Q: What does binary-encounter-Bethe (BEB) theory on Hartree-Fock orbitals with an ωB97M-V threshold give for gaseous Pd(OH) (name: hydroxopalladium) (remark: not checked against measurements; Hartree-Fock's electronic state may differ from DFT's)?
A: The peak total electron-impact ionization cross section is 7.84 Å² and the electron energy at the peak of the ionization cross section is 86 eV.

Task: estimate the r²SCAN+rVV10 result for an antiparallel bilayer of SnS2 in AbC CbA stacking (under a vertical pressure of 2 GPa, sites lettered from the bottom, anions in capitals) (remark: not checked against measurements).
Answer: energy (enthalpy) relative to AbC AcB stacking 172.70 meV per unit cell and interlayer spacing between the facing atomic planes 3.464 Å

Q: What does r²SCAN with HSE06 band edges give for interstitial Mg in CuAu-ordered GaAlAs2 [P-4m2] (an ordered alloy, in the growth that favours it most, with chemical potentials relative to the elements of -0.72 eV for Mg) (remark: a lower state may be missing; not checked against measurements)?
A: The formation energy with Fermi level at valence band top (charge +2) is 0.15 eV and the formation energy with Fermi level in mid gap is 2.00 eV.

Q: What does r2SCAN meta-GGA give for Pb_Ag at the unstable stacking fault along the 1/6[11-2] slip path on (111) in Ag [Fm-3m] (remark: not checked against measurements)?
A: The segregation energy (on the site nearest the fault plane, negative if bound) is -0.076 eV and the change in the fault energy per 1% of sites (estimated for a dilute random solution) is -1.8 mJ/m².